First-principles data

## Sn2Zn2Rb3Cs [Pm], Ga_Zn, 1 in 8
LDA results
remark: doubtful: it includes the strain energy of another functional's geometry
substitution energy: -0.28 eV

## L12 FeNi3 [Pm-3m], Mn_Ni, 1 in 24
r2SCAN+rVV10 results
substitution energy: 0.16 eV

## CuPt7 [Fm-3m], Fe_Cu, 1 in 4
GGA-PBEsol results
remark: doubtful
substitution energy: -0.36 eV

## Hf2MgC [R3m], Cl_C, 1 in 7
HSE06 results
substitution energy: 1.84 eV

## Ag3NaS2 [Fd-3m], Au_Ag, 1 in 12
BLYP results
remark: doubtful: it includes the strain energy of another functional's geometry
substitution energy: 0.07 eV

## InSb [P3m1], Re_In, 1 in 18
r²SCAN results
substitution energy: 3.60 eV

## AuPdPt2Mg4 [R-3m], Cu_Pt, 1 in 8
rev-vdW-DF2 results
remark: doubtful: it includes the strain energy of another functional's geometry
substitution energy: 1.35 eV

## hP12-WB2 [P63/mmc], Ge substituting for W, 1 in 16
MACE-MPA-0 (machine-learned potential) results
substitution energy: 3.94 eV

## TaAs [I41md], Cu substituting for Ta, 1 in 18
optPBE-vdW results
substitution energy: 2.69 eV

## ZnPt9La3B2 [P-3m1], Cl_B, 1 in 4
HSE06 results
substitution energy: 1.26 eV

## CuSr2Ba [R3m], Na_Sr (site 1 of 2), 1 in 14
r2SCAN+SOC results
remark: doubtful: it includes the strain energy of another functional's geometry
substitution energy: 0.65 eV

## ScAl2B3N6 [Cm], Sn substituting for Al (site 2 of 2), 1 in 6
PET-OMat-S+D3(BJ) (machine-learned potential) results
substitution energy: 4.87 eV

## Ir2Pt [Cmcm], Zn substituting for Pt, 1 in 12
GGA-PBEsol results
substitution energy: -0.45 eV

## AlTi3C [R-3m], S_C, 1 in 7
HSE06 results
remark: doubtful: it includes the strain energy of another functional's geometry
substitution energy: 0.99 eV

## orthorhombic VInO4, Pd_V, 1 in 6
mBEEF results
remark: doubtful: it includes the strain energy of another functional's geometry
substitution energy: 10.65 eV

## ordered In3Se1.5S2.5 [R3m], Pb_In (next to 4 S), 1 in 12
GGA-PBEsol results
substitution energy: -0.15 eV

## Ga2Cu3Ca2 [C2/m], Sn_Ga, 1 in 8
optB88-vdW results
remark: doubtful: it includes the strain energy of another functional's geometry
substitution energy: 0.19 eV

## vacancy-ordered double perovskite Cs2TeBr6 [Fm-3m], I substituting for Br, 1 in 24
r²SCAN results
substitution energy: 0.45 eV

## MgB7 [C2/m], N_B (site 2 of 5), 1 in 56
LDA results
remark: doubtful: it includes the strain energy of another functional's geometry
substitution energy: -0.68 eV

## Ti4C2GeSn [P-6m2], Mg substituting for Sn, 1 in 4
HSE06 results
remark: doubtful
substitution energy: 0.19 eV

## Zn4BeSe3Te2 [Imm2], Al_Zn (site 2 of 4), 1 in 12
r²SCAN results
substitution energy: 1.52 eV

## Al7GaN7As [Pm], In_Al (site 1 of 7), 1 in 14
WC results
remark: doubtful: it includes the strain energy of another functional's geometry
substitution energy: 2.59 eV

## RaFAt [P4/nmm], O_F, 1 in 8
HSE06 results
substitution energy: 3.97 eV

## Al6Rh2CoRu3 [Cmmm], Ir_Co, 1 in 4
MACE-MPA-0 (machine-learned potential) results
substitution energy: -0.99 eV